{"compound": "clean Cu(111) surface", "system": "reaction Si2Cl6 → Si2Cl5* + Cl*, 0.88 nm² periodic slab, gas held at 10 Pa", "method": "transition-state theory on rev-vdW-DF2//r2SCAN+rVV10", "remark": "this method missed its lab check on sticking probabilities; a lower, reacted state exists", "log k (base 10, k in s⁻¹) for the surface reaction from the adsorbed state at 250 °C": 5.7}
{"compound": "amorphous SiO2 with a methylated surface, used as a model of SiOCH, having 2.8 Si-CH3 and 1.4 OH per square nanometer", "system": "reaction WF6 → WF5* + F* (opening one of the surface's Si-O bonds), 1.45 nm² periodic slab, gas held at 10 Pa", "method": "transition-state theory on HSE06-D3(BJ)//r2SCAN+rVV10", "remark": "r2SCAN+rVV10 missed its lab check on sticking probabilities; one patch of a glass that a learned potential made; the slab may have a lower form; with estimated vibrations", "log k (base 10, k in s⁻¹) for the surface reaction from the adsorbed state at 250 °C": 0.6}
{"compound": "amorphous Si3N4, surface groups: 4.3 NH2/nm² + 4.3 NH/nm²", "system": "reaction N-H* + Ru(EtCp)2 → N-Ru(EtCp)* + EtCpH (Ru(EtCp)2 = bis(ethylcyclopentadienyl)ruthenium) at a full inhibitor layer of butyltrihydroxysilane (bound by Si(nBu)(OH)3 + NH2* → SiC4H11O3* + NH3; 3.4 per nm²), less one molecule per cell,, 1.16 nm² periodic slab, gas held at 10 Pa", "method": "transition-state theory on rev-vdW-DF2//r2SCAN+rVV10", "remark": "not checked against measurements; an unconfirmed saddle; its edge-sharing tetrahedra may be unusually reactive; one patch of a glass that a learned potential made; the reference layer relaxed to a lower form; the slab has a lower form; with estimated vibrations", "log k (base 10, k in s⁻¹) for the surface reaction from the adsorbed state at 250 °C": -20.5}
{"compound": "clean (100) surface of TiN", "system": "reaction Ru(tmm)(CO)3 → Ru(tmm)(CO)2* + CO* (Ru(tmm)(CO)3 = tricarbonyl(trimethylenemethane)ruthenium) at a full inhibitor layer of 1,2,4-triazole (bound by triazole → C2H2N3* + ½ H2; 5.6 per nm²), less one molecule per cell,, 1.78 nm² periodic slab, gas held at 10 Pa", "method": "transition-state theory on optB88-vdW//r2SCAN+rVV10", "remark": "not checked against measurements; a higher saddle may lie on the way; an unconfirmed saddle; its electronic state is in doubt; with estimated vibrations", "log k (base 10, k in s⁻¹) for the surface reaction from the adsorbed state at 250 °C": -5.7}
{"compound": "OH-terminated amorphous HfO2 (6.7 OH nm⁻²)", "system": "reaction O-H* + Hf(NMe2)4 → O-Hf(NMe2)3* + HNMe2 (Hf(NMe2)4 = tetrakis(dimethylamido)hafnium) at a full inhibitor layer of trimethoxy(phenyl)silane (bound by SiPh(OMe)3 + H* → SiC8H11O2* + CH4O; 2.5 per nm²), 1.19 nm² periodic slab, gas held at 10 Pa", "method": "transition-state theory on optB88-vdW//r2SCAN+rVV10", "remark": "not checked against measurements; from a constrained structure, not a true saddle; one patch of a glass that a learned potential made; with estimated vibrations", "log k (base 10, k in s⁻¹) for the surface reaction from the adsorbed state at 250 °C": -33.3}
{"compound": "bare Ru(0001)", "system": "reaction HfCp(NMe2)3 → Hf(C5H5)(NMe2)2* + NMe2* (HfCp(NMe2)3 = (cyclopentadienyl)tris(dimethylamido)hafnium) at a full inhibitor layer of butanethiol (bound by BuSH → C4H9S* + ½ H2; 5.7 per nm²), 1.57 nm² cell, gas at 10 Pa", "method": "transition-state theory on rev-vdW-DF2//r2SCAN+rVV10", "remark": "not checked against measurements; a surface atom is drawn up, over an unknown barrier; from a constrained structure, not a true saddle; the inhibitors move aside, over an unknown barrier; with estimated vibrations", "log k (base 10, k in s⁻¹) for the surface reaction from the adsorbed state at 250 °C": -72.5}
{"compound": "Cl-terminated Si(100)-(2×1), one Cl per surface dimer atom", "system": "reaction Cl* + MoO2Cl2 → MoO2Cl3* (bound by one of its O in the place of that Cl), 1.18 nm² periodic slab, gas held at 10 Pa", "method": "transition-state theory on optB88-vdW//r2SCAN+rVV10", "remark": "r2SCAN+rVV10 missed its lab check on sticking probabilities; with estimated vibrations", "log k (base 10, k in s⁻¹) for the surface reaction from the adsorbed state at 250 °C": 6.3}
{"compound": "OH-terminated amorphous Al2O3 (7.2 OH nm⁻²)", "system": "reaction MoCl5 → MoCl4* + Cl* at a full inhibitor layer of butylphosphonic acid (bound by BuPO3H2 + OH* → PC4H10O3* + H2O; 5.4 per nm²), less one molecule per cell,, 1.11 nm² periodic slab, gas held at 10 Pa", "method": "transition-state theory on optB88-vdW//r2SCAN+rVV10", "remark": "not checked against measurements; an unconfirmed saddle; one patch of a glass that a learned potential made; the reference layer relaxed to a lower form; the slab has a lower form; with estimated vibrations", "log k (base 10, k in s⁻¹) for the surface reaction from the adsorbed state at 400 °C": -2.7}